| Compound | Space group | Theory | Remark | Mixing energy relative to GeO2 and SiO2 in the Ama2 structure [meV per atom] |
|---|---|---|---|---|
| triclinic ordered Si0.75Ge0.25O2 | P1, No. 1 | r2SCAN+rVV10 | doubtful: it includes the strain energy of another functional's geometry | 6.538 |